Computed values

At the r2SCAN+rVV10 level, rhombohedral silver rhodium sulfide AgRhS$_2$ in R3m (element: Ag) shows a lowest phonon frequency among zone-center optical and cell-doubling modes (dispersion-corrected r2SCAN) of -14 cm-1. At the r²SCAN level, rhombohedral CaAl$_9$Bi$_2$Sb$_7$Te in R3m (temperature: 300) shows a largest eigenvalue of κ$_{lat}$ (r2SCAN, phonon BTE, T = 300 K) of 17.01 W/m·K, a κ$_L$ (avg., isotopically pure, 300 K, r2SCAN-BTE) of 13.23 W/m·K, a four-phonon contribution to the total scattering rate of heat-carrying phonons at room temperature (BTE, r2SCAN) of 25.0 %, a phonon mean free path at which the normalized cumulative κ$_L$ reaches 0.5 (BTE with r2SCAN, T = 300 K) of 80.3 nm, an a-axis lattice thermal conductivity at room temperature (r2SCAN, phonon BTE) of 17.01 W/m·K and a b-axis κ$_l$ at room temperature obtained by solving the BTE with the r²SCAN functional of 17.01 W/m·K. Experimentally, HgTe (F-43m) has a density of 8.17 g/cm³ and a cohesive energy of 1.65 eV per atom. According to r2SCAN+rVV10, cinnabar mercury(II) telluride in P3$_1$21 has a ρ$_{calc}$ of 8.79 g cm⁻³, an E$_{hull}$ (compound itself excluded from the hull) of 11 meV per atom and a cohesive energy of 1.75 eV per atom. At the r²SCAN level, the (010) surface of CsGaBr4 in Pna21 shows a surface energy per unit area of 0.06 J/m^2. According to r²SCAN, trigonal Sc$_6$SeS$_5$ in P$\bar{3}$m1 has a mean atomic volume of 18.1 A^3/atom. At the r²SCAN level, Dy2NPb in P63/mmc, #194 shows a minimum over directions of the r2SCAN phonon-limited resistivity ρ at room temperature of 19.00 micro-ohm cm. In the lab, V2O5 (Pmmn) shows an electronic permittivity of 4. According to r2SCAN+U, tetragonal divanadium pentoxide (V$_2$O$_5$) in P4$_2$/mbc has an optical dielectric constant of 4.65, a lowest optic-mode frequency ω$_{opt}$,min of -18 cm-1, a highest zone-centre phonon wavenumber with the longitudinal-optical (LO) correction of 1094 cm-1, a largest principal refractive index of 2.31 and a largest principal value of Z*(V) of 7.95 e. According to r²SCAN, Mg6Sn2NH in Fm-3m has a modulus of rigidity (G) of 42 GPa and a modulus of elasticity of 104 GPa. According to r2SCAN, from the optical spectrum, Na5As3 in P4/mmm has a plasma frequency ω$_p$ of the free electrons of 5.57 eV. At the an index that was given by hand level, Sc3Ru4Sn in Im-3m (gap: HSE06, wavelength: 365, period: 100, width: 30, height: 150) (remark: with an index that was given by hand) shows a TM transmittance of the wire-grid polarizer at 365 nm of 58 %, a film n at 365 nm of 4.01 and an extinction coefficient k of the film at 365 nm of 2.43. According to r²SCAN, LaSnSbO6 in P312 (temperature: 300, grain: 20) has a largest eigenvalue of κ$_{lat}$ (r2SCAN, phonon BTE, T = 300 K) of 9.34 W/m·K, a κ$_L$ (avg., isotopically pure, 300 K, r2SCAN-BTE) of 8.48 W/m·K, a four-phonon contribution to the total scattering rate of heat-carrying phonons at room temperature (BTE, r2SCAN) of 3.9 %, a phonon mean free path at which the normalized cumulative κ$_L$ reaches 0.5 (BTE with r2SCAN, T = 300 K) of 32.2 nm, an a-axis lattice thermal conductivity at room temperature (r2SCAN, phonon BTE) of 9.34 W/m·K and a b-axis κ$_l$ at room temperature obtained by solving the BTE with the r²SCAN functional of 9.34 W/m·K. According to r2SCAN+rVV10, a cubic Au$_3$AsS$_3$(100) slab in P$\bar{4}$3m (remark: may be polar) has a surface energy per unit area of 0.50 J/m^2. According to r²SCAN, a tetragonal BeGeB$_2$N$_4$(110) slab in I$\bar{4}$2m has a surface energy per unit area of 2.21 J/m^2. At the a model fitted to full electron-phonon transport (PBEsol, on bands fitted to HSE06's) level, orthorhombic Zn$_2$AlPSe$_2$ in Cmc2$_1$ (carriers: electrons) shows an optimized power factor S²σ for electron doping (directional mean, model calibrated on full matrix elements) of 6.3 μW/(cm K²). At the r²SCAN level, tetragonal Ba$_{12}$Hf$_6$Zr$_5$TiO$_{36}$ in P4/mmm shows a mean atomic volume of 14.5 A^3/atom. At the r2SCAN+rVV10 level, triclinic Nd(NO$_3$)(OH)$_2$ in P$\bar{1}$ (remark: 4f moments left out) shows a net magnetic moment μ of 0.00 μ_B/atom.